Task: estimate the r2SCAN result for an O atom (bonded to 1 Ga and 3 Zn; 2.90 Å from the defect) at interstitial H (charge -1; as a hydroxyl; nearest metals Zn at 2.5 Å, Zn at 2.6 Å, In at 2.7 Å, In at 2.8 Å and Zn at 2.9 Å) in amorphous InGaZnO_x (In/Ga/Zn molar ratio 1/1/4) (remark: not checked against measurements; a learned potential made the glass; it may ionize in a larger cell; metals trap two of the electrons, and in HSE06 such forms are almost never as stable as charge +1; without the cell's charged background, about 0.2 eV higher per unit of positive charge; with the core hole its sign may differ).
Answer: initial-state oxygen 1s core-electron binding energy minus its mean value in the film without defects -0.20 eV and initial-state O 1s core-level binding energy shift relative to the same atom in the defect-free structure -0.07 eV

Task: estimate the rev-vdW-DF2 result for solid Zn(C12H27N2Si)(Et) (C12H27N2Si has SMILES CC(C)(C)[N-][Si](C)(C)CN1CCCCC1) (molecular crystal, space group P-1, 2 formula units per primitive cell).
Answer: average length of the Zn–N bonds 2.064 Å, average length of the Zn–C bonds 1.970 Å, nearest H–H distance between neighbouring molecules 2.20 Å, shortest non-bonded C...H distance between molecules 2.90 Å, nearest C–C distance between neighbouring molecules 3.69 Å and shortest non-bonded Zn...C distance between molecules 3.67 Å

Task: estimate the r²SCAN+rVV10 result for RuCpEt(CO)2 adsorbed on Si(100)-(2×1), with one OH and one H on each dimer, and every OH on the same side of the row (0.85 intact molecules per nm²).
Answer: q_ads (Bader, net) 0.01 e and E_vac(after adsorption) − E_vac(before adsorption) -0.43 eV

Task: estimate the r2SCAN result for the bcc W(110) / 6 atomic planes of Ta-terminated anti-CdI2-type Ta2N(0001) / bcc W(110) junction (bottom-up, matched 9:8:9 in-plane cells, ≤ 2.1% lattice strain, aligned close-packed directions) (remark: an idealized interface).
Answer: interlayer spacing between the lower W and the Ta₂N 2.35 Å, minimum W–N separation across the lower W/Ta₂N interface 3.73 Å and minimum W–Ta separation across the lower W/Ta₂N interface 2.75 Å

Task: estimate the RPBE-D3//r²SCAN+rVV10 result for Si(nPr)(OMe)3 adsorbed on amorphous SiO2 with 4.1 F per nm² (0.69 intact molecules per nm²) (remark: not checked against measurements; one small patch, and a learned potential made the glass; the surface is metastable, as it has a lower form).
Answer: adsorbate binding energy E_b (more negative = stronger binding) -0.68 eV

Task: estimate the B3LYP-D4/C-PCM with 12 explicit outer waters result for [AuCl(H₂O)₃]²⁺ dissolved in water (square planar, spin multiplicity 1).
Answer: mean length of the Au–Cl bonds 2.288 Å, average Au–O_w bond distance 2.021 Å, hydrogen-bond number N_HB (donor: solute, acceptor: outer waters) 6 and number of H-bonds accepted from outer-shell waters 1

Task: estimate the HISS result for an O vacancy near the interface of orthorhombic Hf0.5Zr0.5O2(100) on amorphous Al2O3 (0.0 Å into the amorphous Al2O3 from interface 1, at a site bonded to 2 Al + 1 Hf + 1 Zr) (remark: one site in one model; a lower structure may be missing; the same calculation in HSE06 missed its lab check).
Answer: effective correlation energy U_eff at charge state +1 0.36 eV

Q: What does HSE06 give for a zinc interstitial in alpha-aluminum oxide?
A: The nearest-neighbour Zn–O distance, charge state +2 is 1.99 Å, the nearest-neighbour Zn–O distance, charge state 0 is 2.08 Å and the nearest-neighbour Zn–O distance, charge state -2 is 1.98 Å.

Task: estimate the r2SCAN result for Ga substituting for Mo at the unstable stacking fault for 1/2[11̄1] slip on (110) in molybdenum (No. 229).
Answer: Bader charge of Ga at the site nearest the fault plane -0.27 e, nearest-neighbour distance of Ga at the site closest to the fault plane 2.712 Å, QTAIM charge of Ga at a site remote from the fault -0.22 e, nearest-neighbor distance of Ga far from the fault 2.76 Å and relaxation volume Ω_rel in the bulk-like region distant from the fault -1.3 Å3

Task: estimate the harmonic transition-state theory on RPBE//rev-vdW-DF2 result for the decomposition of surface-bound Al(N(CH₃)₃) to an adsorbed aluminum atom and adsorbed N(CH₃)₃ on the ruthenium (0001) surface.
Answer: decadic logarithm of the forward rate coefficient in s⁻¹ at 200 °C 1.5, decadic logarithm of the forward rate coefficient in s⁻¹ at 300 °C 3.6, decadic logarithm of the forward rate coefficient in s⁻¹ at 400 °C 5.1 and log10 of the backward rate constant in site⁻¹ s⁻¹ at 300 °C and unit coverages 12.0

Q: What does HSE06 give for Y migration by the vacancy mechanism in hexagonal La2O3 (P-3m1) (path: the lowest for long-range travel within one plane, on La's site, paired with a vacancy of La, charge -3) (remark: a rival form or path lies close; an unconfirmed saddle; not checked against measurements)?
A: The activation volume for migration (positive when the barrier increases with pressure) is 8.0 Å3, the strain derivative of the migration barrier for biaxial strain in the (001) plane (tensile positive) is 51 meV/%, the lower limit over orientations of the slope of hopping barrier versus tensile strain, uniaxial loading along [100] is -21 meV/% and the maximum strain derivative of the migration barrier over orientations, uniaxial stress along [100] (tensile strain positive) is 23 meV/%.

Task: estimate the HSE06 on r²SCAN geometries result for an In atom (bonded to 5 O; 2.78 Å from the defect) at interstitial H (charge -1; as a hydroxyl; nearest metals In at 2.6 Å, In at 2.6 Å, Ga at 2.7 Å, Ga at 2.8 Å and In at 2.8 Å) in low-density a-InGaZnO₄ model with ρ = 5.24 g·cm⁻³ (remark: such values missed their lab check, which had only other elements; a learned potential made the glass; metals trap two of the electrons, and in HSE06 such forms are almost never as stable as charge +1).
Answer: quadrupole coupling constant C_Q of ¹¹⁵In -332 MHz